{"formula": "CsHSb2MoO9", "sg": "P21/c", "xc": "DFT (PBEsol)", "bulk modulus [GPa]": 33}
{"formula": "Mg3TeSe2", "sg": "Immm, #71", "case": "+1% (010) biaxial strain", "xc": "HSE06 hybrid DFT", "calculated band gap [eV]": 1.5}